Task: estimate the a constant relaxation time in r²SCAN result for As₂Te₂Se [R3̄m, #166] (temperature: 600, doping: 20).
Answer: Seebeck coefficient at 600 K and an electron concentration of 10²⁰ cm⁻³ in the constant relaxation time approximation -241 μV/K and thermopower at 600 K for hole doping of 10²⁰ cm⁻³ within the constant scattering time approximation 219 μV/K

Task: estimate the a constant relaxation time in r²SCAN with spin-orbit coupling result for SrSn2As2 [R-3m] (temperature: 600, doping: 20).
Answer: Seebeck coefficient at 600 K and an electron concentration of 10²⁰ cm⁻³ in the constant relaxation time approximation -202 μV/K and thermopower at 600 K for hole doping of 10²⁰ cm⁻³ within the constant scattering time approximation 117 μV/K

Task: estimate the Boltzmann transport at a constant relaxation time (r²SCAN's bands fitted to HSE06's, with spin-orbit coupling) result for Rb₂KAu₃As₂ [R3̄m, #166] (temperature: 600, bands: hse06, doping: 20).
Answer: Seebeck coefficient at 600 K and an electron concentration of 10²⁰ cm⁻³ in the constant relaxation time approximation -142 μV/K, electron conductivity effective mass m*c (n = 10²⁰ cm⁻³, T = 600 K) 0.42 mₑ, Fermi surface complexity factor at 600 K for an electron concentration of 10²⁰ cm⁻³ 1.7, maximum n-type power factor at 600 K (τ = 10 fs) 28.8 μW/(cm K²), (S²σ)_max for electron doping along the highest-PF axis (CRTA, τ = 10 fs, T = 600 K) 31.5 μW/(cm K²) and n-type power factor anisotropy at 600 K (best-axis peak over worst-axis value at the same doping) 1.8

Task: estimate the a constant relaxation time in PBEsol with spin-orbit coupling result for ThOTe [P4/nmm, #129] (temperature: 600, doping: 20).
Answer: Seebeck coefficient at 600 K and an electron concentration of 10²⁰ cm⁻³ in the constant relaxation time approximation -78 μV/K and thermopower at 600 K for hole doping of 10²⁰ cm⁻³ within the constant scattering time approximation 65 μV/K

Task: estimate the Boltzmann transport at a constant relaxation time (r²SCAN's bands fitted to HSE06's, with spin-orbit coupling) result for PbTe [P6₃/mmc, #194] (temperature: 600, bands: hse06, doping: 20).
Answer: Seebeck coefficient at 600 K and an electron concentration of 10²⁰ cm⁻³ in the constant relaxation time approximation -124 μV/K, electron conductivity effective mass m*c (n = 10²⁰ cm⁻³, T = 600 K) 0.20 mₑ, Fermi surface complexity factor at 600 K for an electron concentration of 10²⁰ cm⁻³ 4.0, maximum n-type power factor at 600 K (τ = 10 fs) 22.2 μW/(cm K²), (S²σ)_max for electron doping along the highest-PF axis (CRTA, τ = 10 fs, T = 600 K) 25.3 μW/(cm K²) and n-type power factor anisotropy at 600 K (best-axis peak over worst-axis value at the same doping) 1.3

Q: What does Boltzmann transport at a constant relaxation time (r²SCAN's bands fitted to HSE06's, with spin-orbit coupling) give for K₃Cu₃As₂ [R3̄m, #166] (temperature: 600, bands: hse06, doping: 20)?
A: The Seebeck coefficient at 600 K and an electron concentration of 10²⁰ cm⁻³ in the constant relaxation time approximation is -229 μV/K, the electron conductivity effective mass m*c (n = 10²⁰ cm⁻³, T = 600 K) is 0.44 mₑ, the Fermi surface complexity factor at 600 K for an electron concentration of 10²⁰ cm⁻³ is 5.2, the maximum n-type power factor at 600 K (τ = 10 fs) is 41.6 μW/(cm K²), the (S²σ)_max for electron doping along the highest-PF axis (CRTA, τ = 10 fs, T = 600 K) is 51.9 μW/(cm K²) and the n-type power factor anisotropy at 600 K (best-axis peak over worst-axis value at the same doping) is 2.5.